First-principles data

Q: What does r2SCAN ΔSCF on r2SCAN+rVV10 geometries give for a Mo atom (in ClMoO2; bonded to 2 O and Cl, and to Si of the surface) of reacted MoO2Cl2 (split into ClMoO2 (on Si) and Cl (on Si)) on bare Si(111), with adatoms and rest atoms (2×2) (coverage = 0.65/nm2) (remark: its lab check passed, but had no case like this; the real surface's full reconstruction is left out; its calibration, in a metal, may not carry over; other products may be lower; less sure, as electrons probably drifted into a level that the hole pulls down; about the mean of a spin-split line; less sure for a transition metal in a compound)?
A: The Mo 3d5/2 BE (vs. E_vac of the adsorbate-free surface, one-point calibration to experiment) is 233.86 eV.

Q: What does PBEsol ΔSCF on r2SCAN+rVV10 geometries give for a surface Hf atom (bonded to 6 O, and to N of the adsorbate; 1.3 Å below the adsorbate-free surface's top heavy atom) beside intact adsorbed NMe3 on bare monoclinic HfO2(-111) (coverage 0.76 per nm²) (remark: its lab check passed, but had no case like this; its calibration, in a metal, may not carry over; less sure for a transition metal in a compound)?
A: The Hf 4f7/2 BE (vs. E_vac of the adsorbate-free surface, one-point calibration to experiment) is 21.29 eV.

Q: What does harmonic transition-state theory on RPBE//rev-vdW-DF2 give for HCOOH* → HCOO* + H* on Ru(0001) precovered with 5.9 CH₃/nm² (cell cross-section 1.02 nm^2) (remark: any barrier to entering the layer is left out)?
A: The log10 of the reactive sticking coefficient at 300 °C, neglecting site blocking by the layer is -5.0.

Q: What does r2SCAN+rVV10//rev-vdW-DF2 give for the reaction Ti(N(CH3)2)2Cl* → Ti(N(CH3)2)Cl* + N(CH3)2* on N/Ti-terminated TiN(100) (remark: this method puts whole depositions too far uphill)?
A: The ΔE_rxn (species adsorbed separately) is 0.83 eV.

Q: What does HSE06 (partly with r2SCAN force constants) + T-matrix and Boltzmann transport give for Fe incorporated on the B sublattice in zinc-blende boron nitride (q = -2, S = 3/2, without phonon–carrier scattering, n_def = 1×10²⁰ cm⁻³) (remark: the same calculation in r2SCAN missed its lab check on dopants that give free carriers; the defect's scattering is probably a little low; leaves out scattering by the defect's spin or reorientation; from a small supercell, whose images affect the defect strongly)?
A: The κ_lat at 300 K with the defect modeled as a pure force-constant perturbation is 445 W m-1 K-1.

Task: estimate the r²SCAN result for an intact Si-O bond near the interface of m-HfO₂(001) on amorphous SiO₂ (0.6 Å into the amorphous SiO2 from interface 1, total charge 0, reaction: Si-O + NH3 → Si-NH2 + H-O) (remark: one path at one site in one model; the bonds that change differ from those named; not checked against measurements).
Answer: reaction energy ΔEr (EFS − EIS) 0.33 eV

Q: What does LAK on r2SCAN geometries give for an In atom (bonded to 5 O; 3.72 Å from the defect) at an O vacancy (charge 0; the missing O was bonded to 1 In, 1 Ga and 1 Zn; nearest metals Zn at 1.5 Å, In at 1.6 Å, Ga at 2.6 Å, Ga at 3.3 Å and In at 3.7 Å) in a-InGaZnO₄ obtained at a quenching rate of 3 K ps⁻¹ (remark: such values missed their lab check, which had only other elements; a learned potential made the glass)?
A: The ¹¹⁵In quadrupole coupling C_Q (eQV_zz/h) is 98 MHz.

Q: What does r2SCAN+rVV10//rev-vdW-DF2 give for the reaction Ni(CH2CHCH2)(Cp)* → Ni(Cp)* + CH2CHCH2* on Si-terminated NiSi2(111) precovered with 7.8 Cl per nm² (1.15 nm² cell) (remark: the same calculation in rev-vdW-DF2 missed its lab check on clean surfaces' barriers; the surface itself rearranges; the layer rearranges into a higher form than its reference, and a lower one may exist; it binds differently on the clean surface)?
A: The ΔEa,app (covered − clean), with gas-phase reference states is 2.33 eV.

Task: estimate the HSE result for V_Si near the SiO₂/4H-SiC(11̄00) interface (in 4H-SiC, d = 1.9 Å from interface 1, site CN = 4 (C)) (remark: one site in one model; the defect moves or rebonds away from this site; a broken-symmetry spin state).
Answer: net spin magnetic moment in charge state 0 0.00 μ_B, minimum carbon–carbon separation across the vacancy in the 0 charge state 1.56 Å and maximum on-site spin moment from Hirshfeld partitioning, on C, charge state 0 0.42 μ_B

Task: estimate the r²SCAN result for an O vacancy with added S near the interface of amorphous HfO2 on amorphous In3GaZn2O8 (0.1 Å into the amorphous HfO2 from interface 1) (remark: one site in one model; a metastable level in HSE06; the glass itself may hold the carrier; the defect moves or rebonds away from this site; includes a wider rearrangement of the stack; its depth differs with its charge; the same calculation in HSE06 missed its lab check).
Answer: (+4/+3) charge transition level above the a-In₃GaZn₂O₈ VBM 1.08 eV

Q: What does detailed balance with unit sticking on r2SCAN+rVV10//rev-vdW-DF2 give for CH2CHNH2 adsorbed on Al-terminated NiAl(100) (remark: the same calculation in rev-vdW-DF2 missed its lab check on binding energies)?
A: The log10 k_des(200 °C) in s⁻¹ is -10.9, the log10 k_des(300 °C) in s⁻¹ is -5.8 and the log10 k_des(400 °C) in s⁻¹ is -2.2.

Q: What does HSE06 on r2SCAN geometries give for an In atom (neighbours O at 2.08, 2.20, 2.23 and 2.31 Å; nearest metal Ga at 2.91 Å; 1.47 Å from the defect) with the most spin in its sphere at an O vacancy with one H 3.8 Å away (charge 0; as H on metal; the missing O was bonded to 1 In and 2 Ga; the metals nearest to the vacant site are In at 1.5 Å, Ga at 1.8 Å, Zn at 2.3 Å, Ga at 2.8 Å and Zn at 3.7 Å) in amorphous indium gallium zinc oxide with an atomic ratio of In:Ga:Zn = 1:2:1 (remark: a learned potential made the glass; this form is never the stable one in HSE06)?
A: The s contribution to the local spin moment in the PAW sphere is 0.116 electrons, the atomic p spin population (PAW sphere) is 0.076 electrons and the l = 2 spin population in the atom's PAW augmentation sphere is 0.008 electrons.